At the r2SCAN level, Li₂AgAl [F-43m] shows a ratio of absorption cross-section to particle volume for a small sphere suspended in water at wavelengths of 400 to 700 nm of 55 μm²/μm³ and a ratio of absorption cross-section to particle volume for a small sphere suspended in water at wavelengths of 700 to 1350 nm of 1.0 μm²/μm³.
According to r2SCAN, Ca2Au3GaAl4 [P-4m2] has a ratio of absorption cross-section to particle volume for a small sphere suspended in water at wavelengths of 400 to 700 nm of 22 μm²/μm³ and a ratio of absorption cross-section to particle volume for a small sphere suspended in water at wavelengths of 700 to 1350 nm of 5.2 μm²/μm³.
According to r2SCAN, Ba4Pd3Cu [Pmm2] has a ratio of absorption cross-section to particle volume for a small sphere suspended in water at wavelengths of 400 to 700 nm of 19 μm²/μm³ and a ratio of absorption cross-section to particle volume for a small sphere suspended in water at wavelengths of 700 to 1350 nm of 8.1 μm²/μm³.
According to r2SCAN, MnFeAlSi [Pmmm] has a ratio of absorption cross-section to particle volume for a small sphere suspended in water at wavelengths of 400 to 700 nm of 12 μm²/μm³ and a ratio of absorption cross-section to particle volume for a small sphere suspended in water at wavelengths of 700 to 1350 nm of 5.1 μm²/μm³.
At the r2SCAN+rVV10 level, Sr₃Au₂Zn₂Sb₄ [P-3m1] shows a ratio of absorption cross-section to particle volume for a small sphere suspended in water at wavelengths of 400 to 700 nm of 9.7 μm²/μm³ and a ratio of absorption cross-section to particle volume for a small sphere suspended in water at wavelengths of 700 to 1350 nm of 1.5 μm²/μm³.
At the r2SCAN level, Mo₄ZnAlC₂ [P-6m2] shows a ratio of absorption cross-section to particle volume for a small sphere suspended in water at wavelengths of 400 to 700 nm of 13 μm²/μm³ and a ratio of absorption cross-section to particle volume for a small sphere suspended in water at wavelengths of 700 to 1350 nm of 4.5 μm²/μm³.
According to r2SCAN, FeCo8 [I4/mmm] has a ratio of absorption cross-section to particle volume for a small sphere suspended in water at wavelengths of 400 to 700 nm of 14 μm²/μm³ and a ratio of absorption cross-section to particle volume for a small sphere suspended in water at wavelengths of 700 to 1350 nm of 4.3 μm²/μm³.
At the r2SCAN+rVV10 level, ordered LaTe₀.₇₅S₀.₂₅ [R-3m] shows a ratio of absorption cross-section to particle volume for a small sphere suspended in water at wavelengths of 400 to 700 nm of 20 μm²/μm³ and a ratio of absorption cross-section to particle volume for a small sphere suspended in water at wavelengths of 700 to 1350 nm of 21 μm²/μm³.